Calculated properties

GGA-PBE gives TaNb3C4 (Pmm2) a D(E) averaged from about 0.4 eV below to about 0.4 eV above E<sub>F</sub> of 0.455 states/eV per atom.
GGA-PBE gives NbMoAs2 (P21/m) a D(E) averaged from about 0.4 eV below to about 0.4 eV above E<sub>F</sub> of 0.567 states/eV per atom.
PET-OMAD-S (machine-learned potential) predicts that MgCdZn<sub>2</sub>Te<sub>4</sub> (P3m1, No. 156) (periodic 1/1 multilayer) has a Voigt–Reuss–Hill shear modulus of 16.42 GPa, a Young's modulus (Voigt–Reuss–Hill average) of 43.57 GPa, a stiffness matrix element C11 of 63.87 GPa, a stiffness matrix element C12 of 33.30 GPa, a stiffness matrix element C13 of 25.53 GPa and a stiffness matrix element C33 of 81.23 GPa.
optB86b-vdW predicts that a sheet of TaS2 has a D(E) averaged from about 0.2 eV below to about 0.2 eV above E<sub>F</sub> of 0.752 states/eV per atom.
PET-OMat-S (machine-learned potential) predicts that Co<sub>2</sub>Pt<sub>2</sub>CuNi (Pmm2, No. 25) (periodic 1/1 multilayer) has an incompressibility of 189 GPa.
GGA-PBEsol gives NbSiCSn (Pmn21) a computed energy band gap of 0.00 eV.
PET-MAD-S 1.6 (machine-learned potential) gives In<sub>2</sub>Ga<sub>4</sub>AsPSb<sub>4</sub> (P3m1, No. 156) (periodic 2/2 multilayer) a volume of 28.2 Å³ per atom.
AM05 gives a 2D sheet of Hf<sub>2</sub>N<sub>2</sub>IBr (bilayer, parallel stacking, I over Br) (remark: doubtful) an electron affinity (EA) of 4.81 eV.
PET-OMat-S (machine-learned potential) gives FeCoPtNi (Pmmm) a Voigt–Reuss–Hill shear modulus of 96.31 GPa, a Young's modulus (Voigt–Reuss–Hill average) of 244.9 GPa and a largest normal-mode wavenumber at the simulation cell's Brillouin-zone center of 239.4 cm^-1.
GGA-PBE predicts that PdPtAs<sub>4</sub> (C2, No. 5) (periodic 2/2 multilayer) (remark: doubtful: it includes the strain energy of another functional's geometry) has a ΔH<sub>f</sub> of -0.30 eV atom⁻¹.
rev-vdW-DF2 predicts that a 2D sheet of boron nitride (2L, parallel orientation, N eclipsing N) has an interlayer binding energy E<sub>b</sub> of the two sheets of 0.246 J/m^2.
PET-OMAD-S (machine-learned potential) gives CuIr (P4/mmm, No. 123) (periodic 1/1 multilayer) a volume of 12.9 Å³ per atom.